Calculated properties

Q: What does PBE0-D3(BJ) give for the gas-phase reaction Al(CH3)2Cl → Al(CH3)Cl + CH3 (remark: not checked against measurements)?
A: The molar enthalpy of reaction at 298 K is 333.0 kJ mol⁻¹ and the reaction entropy at 298 K and 1 bar is 144 J/(mol K).

Q: What does r2SCAN-D4//PBE0-D3(BJ) give for the gas-phase reaction Se(nPr)2 → SeH(nPr) + propene (remark: not checked against measurements)?
A: The reaction enthalpy change, ΔH_rxn (298 K) is 83.9 kJ mol⁻¹.

Q: What does PBE0-D3(BJ)//ωB97X-D3(BJ) give for the silyl-transfer reaction TaF₅ + SiHCl₃ → Ta(SiCl₃)F₄ + HF in the gas phase (remark: not checked against measurements)?
A: The enthalpy change from reactants to products at 298 K is 164.9 kJ mol⁻¹.

Task: estimate the ωB97M-V//PBE0-D3(BJ) result for the gas-phase reaction TaCl4(NHEt) → TaCl4(NH2) + C2H4 (remark: not checked against measurements).
Answer: reaction enthalpy change, ΔH_rxn (298 K) 72.7 kJ mol⁻¹, Gibbs free energy change of the reaction at 298 K and 1 bar 28 kJ mol⁻¹, Gibbs free energy change of the reaction at 500 K and 1 bar -5 kJ mol⁻¹ and Gibbs free energy change of the reaction at 700 K and 1 bar -38 kJ mol⁻¹

Q: What does CCSD(T)//PBE0-D3(BJ) give for the gas-phase reaction Ir(Me-amd)(cod) + H2 → IrH(cod) + HMe-amd (Me-amd: N,N'-dimethylacetamidinato, cod: 1,5-cyclooctadiene) (remark: not checked against measurements)?
A: The reaction enthalpy change, ΔH_rxn (298 K) is 174.4 kJ mol⁻¹.

Task: estimate the ωB97M-V//ωB97X-D3(BJ) result for the reaction In(CH₃)₃(g) + SiH₃N(CH₃)₂(g) → In(N(CH₃)₂)(CH₃)₂(g) + SiH₃CH₃(g) (ligand exchange) (remark: not checked against measurements).
Answer: enthalpy change from reactants to products at 298 K 6.1 kJ mol⁻¹, ΔGr at 1 bar and 100 °C 17.6 kJ mol⁻¹, ΔGr at 1 bar and 200 °C 20.5 kJ mol⁻¹, ΔGr at 1 bar and 300 °C 23.3 kJ mol⁻¹ and ΔGr at 1 bar and 400 °C 26.2 kJ mol⁻¹

Task: estimate the ωB97M-V//ωB97X-D3(BJ) result for the gas-phase oxygen transfer MoCp2 + N2O → MoOCp2 + N2 (remark: this method missed its lab check on transition metals' reaction enthalpies).
Answer: enthalpy change from reactants to products at 298 K -352.6 kJ mol⁻¹, ΔGr at 1 bar and 100 °C -347.0 kJ mol⁻¹, ΔGr at 1 bar and 200 °C -346.1 kJ mol⁻¹, ΔGr at 1 bar and 300 °C -345.3 kJ mol⁻¹ and ΔGr at 1 bar and 400 °C -344.7 kJ mol⁻¹

Q: What does ωB97M-V//ωB97X-D3(BJ) give for the gas-phase oxidative addition Pt(CH3)2 + CH3CH2I → Pt(C2H5)(CH3)2I (remark: this method missed its lab check on transition metals' reaction enthalpies)?
A: The enthalpy change from reactants to products at 298 K is -130.7 kJ mol⁻¹, the ΔGr at 1 bar and 100 °C is -69.1 kJ mol⁻¹, the ΔGr at 1 bar and 200 °C is -51.7 kJ mol⁻¹, the ΔGr at 1 bar and 300 °C is -34.3 kJ mol⁻¹ and the ΔGr at 1 bar and 400 °C is -17.0 kJ mol⁻¹.

Task: estimate the ωB97M-V//PBE0-D3(BJ) result for the gas-phase reaction TeH(NiPr2) → TeH2 + iPrN=CMe2 (remark: not checked against measurements).
Answer: reaction enthalpy change, ΔH_rxn (298 K) 11.4 kJ mol⁻¹, Gibbs free energy change of the reaction at 298 K and 1 bar -41 kJ mol⁻¹, Gibbs free energy change of the reaction at 500 K and 1 bar -77 kJ mol⁻¹ and Gibbs free energy change of the reaction at 700 K and 1 bar -112 kJ mol⁻¹

Q: What does r2SCAN-D4//PBE0-D3(BJ) give for the gas-phase reaction SiHCl3 → SiCl2 + HCl (remark: not checked against measurements)?
A: The molar enthalpy of reaction at 298 K is 243.2 kJ mol⁻¹.

Q: What does rev-vdW-DF2//PBE0-D3(BJ) give for the gas-phase reaction Al(CH3CH(CH2)CH3)2(acac) → Al(CH3CH(CH2)CH3)(acac)(CH3) + CH3CHCH2 (acac: acetylacetonate) (remark: not checked against measurements)?
A: The molar enthalpy of reaction at 298 K is 74.1 kJ mol⁻¹.

Q: What does RPBE//PBE0-D3(BJ) give for the gas-phase reaction CH2CHCHO → CH2CH + HCO (remark: not checked against measurements)?
A: The molar enthalpy of reaction at 298 K is 368.2 kJ mol⁻¹.

Task: estimate the ωB97M(2)//PBE0-D3(BJ) result for the gas-phase reaction Nb(NEtMe)5 → NbH(NEtMe)4 + MeN=CHMe (remark: not checked against measurements).
Answer: reaction enthalpy change, ΔH_rxn (298 K) 135.5 kJ mol⁻¹

Q: What does PW6B95-D3(BJ)//ωB97X-D3(BJ) give for the exchange reaction IrF₆(g) + Si₂H₆(g) → IrHF₅(g) + SiH₃SiH₂F(g) (remark: not checked against measurements; strong spin-orbit coupling is left out)?
A: The enthalpy change from reactants to products at 298 K is -127.5 kJ mol⁻¹.

Task: estimate the ωB97M-V//PBE0-D3(BJ) result for the gas-phase reaction cyclo[CH2CH2CH2CH2CH2CH2CHCH] → cyclo[CH2CH2CH2CH2CH2CHCHCH] + H (remark: not checked against measurements).
Answer: molar enthalpy of reaction at 298 K 348.5 kJ mol⁻¹

Q: What does CCSD(T)//ωB97X-D3(BJ) give for the gas-phase reaction WO₂Cl₂ + N₂H₄ → WO₂(NH₂NH)Cl + HCl (remark: the same calculation in ωB97M-V missed its lab check on transition metals' reaction enthalpies)?
A: The enthalpy change from reactants to products at 298 K is 6.0 kJ mol⁻¹.